First-principles data

5-atom Zn cluster on a free-standing MoS2 monolayer with 1/16 of the top-layer S atoms removed, lowest-energy geometry found, no chemical reaction with the support
functional: r²SCAN+rVV10
remark: this method missed its lab check; each separated part has a vacancy of its own
binding energy per atom against isolated adatoms (positive if bound): -0.13 eV
energy to detach one atom as an isolated adatom: -0.06 eV
energy to split into adsorbed clusters of 3 and 2 atoms: -0.37 eV

Ag_5/RuAl(110) (clean surface), lowest-energy geometry found, no chemical reaction with the support
functional: RPBE
remark: the same calculation in r2SCAN+rVV10 missed its lab check
binding energy per atom against isolated adatoms (positive if bound): 0.14 eV
energy to detach one atom as an isolated adatom: 0.24 eV
energy per atom relative to the bulk metal: -0.12 eV
binding energy per atom against free atoms (positive if bound): 2.13 eV
energy to split into adsorbed clusters of 3 and 2 atoms: 0.26 eV

Fe_2 on β-Si3N4(10-10) (4.5 NH2 nm⁻² and 4.5 NH nm⁻²), lowest-energy geometry found, no chemical reaction with the support
functional: rev-vdW-DF2
remark: the same calculation in r2SCAN+rVV10 missed its lab check; may include a change of the surface itself; rests on an intact structure that is metastable against reacting with the surface; the flat form isn't level
binding energy per atom against isolated adatoms (positive if bound): 0.97 eV
energy to detach one atom as an isolated adatom: 1.93 eV

a 2-atom Bi cluster on bare TiC(100), lowest form found, unreacted with the surface
functional: r²SCAN+rVV10
remark: this method missed its lab check
binding energy per atom against isolated adatoms (positive if bound): 0.54 eV
energy to detach one atom as an isolated adatom: 1.08 eV
binding energy per atom against free atoms (positive if bound): 2.81 eV

a 2-atom Fe cluster on bare C54-TiSi2(001), lowest form found, including any reaction with the surface
functional: r²SCAN+rVV10
remark: this method missed its lab check; may include a change of the surface itself; it reacts with the surface, and a lower structure may well be missing; the thin slab distorts; the surface is metastable, as it has a lower form
binding energy per atom against isolated adatoms (positive if bound): -0.09 eV
energy per atom relative to the bulk metal: -0.04 eV
binding energy per atom against free atoms (positive if bound): 4.92 eV

a 3-atom Pd cluster on Ti(0001), lowest form found, unreacted with the surface
functional: RPBE
remark: the same calculation in r2SCAN+rVV10 missed its lab check; the slab's magnetism may be an artefact
binding energy per atom against isolated adatoms (positive if bound): 0.06 eV
energy to detach one atom as an isolated adatom: 0.11 eV
binding energy per atom against free atoms (positive if bound): 4.29 eV

3-atom niobium cluster supported on clean CoSi2(111) with Si-Co-Si trilayer termination, lowest-energy geometry found, no chemical reaction with the support
functional: r²SCAN+rVV10
remark: this method missed its lab check; a much lower form counts as reacted only by a slightly stretched bond; rests on an intact structure that is metastable against reacting with the surface
binding energy per atom against isolated adatoms (positive if bound): -0.88 eV
energy to detach one atom as an isolated adatom: -0.18 eV
energy per atom relative to the bulk metal: 0.10 eV
binding energy per atom against free atoms (positive if bound): 6.66 eV

Ni_6 on fully CH3-terminated Si(111) (one CH3 on each top Si atom), lowest-energy geometry found, no chemical reaction with the support
functional: HSE06+D3(BJ)//r²SCAN+rVV10
remark: the same calculation in r2SCAN+rVV10 missed its lab check; an atom lies within the surface; may include a change of the surface itself; the lowest form lies wholly beneath the top layer; a much lower form may have been missed; a larger cell may hold a lower, longer shape; the flat form isn't level
binding energy per atom against isolated adatoms (positive if bound): 0.30 eV

a 3-atom Mg cluster on TiN(111), with a full layer of NH in the places of the next N, lowest form found, unreacted with the surface
functional: RPBE
remark: the same calculation in r2SCAN+rVV10 missed its lab check; an idealized termination
binding energy per atom against isolated adatoms (positive if bound): 0.10 eV
energy to detach one atom as an isolated adatom: 0.13 eV
energy per atom relative to the bulk metal: 0.36 eV
binding energy per atom against free atoms (positive if bound): 0.98 eV

Fe_2 on Ru(0001)-(2×2)-O (0.25 ML, hcp sites), most stable structure found, including reactions with the surface
functional: r²SCAN+rVV10
remark: this method missed its lab check; it reacts with the surface, and a lower structure may well be missing; the slab's magnetism may be an artefact
binding energy per atom against isolated adatoms (positive if bound): 0.75 eV
energy per atom relative to the bulk metal: 0.44 eV
binding energy per atom against free atoms (positive if bound): 4.44 eV

a 5-atom Ir cluster on hydroxylated α-Al2O3(0001), with 15.3 bridging OH per nm², lowest form found, unreacted with the surface
functional: r²SCAN+rVV10
remark: this method missed its lab check; the intact adatom is only metastable
binding energy per atom against isolated adatoms (positive if bound): 2.79 eV
energy to detach one atom as an isolated adatom: 3.31 eV

Sb_3/TaC(100) (clean surface), lowest-energy geometry found, no chemical reaction with the support
functional: PBEsol
remark: the same calculation in r2SCAN+rVV10 missed its lab check
binding energy per atom against isolated adatoms (positive if bound): -0.22 eV
binding energy per atom against free atoms (positive if bound): 3.37 eV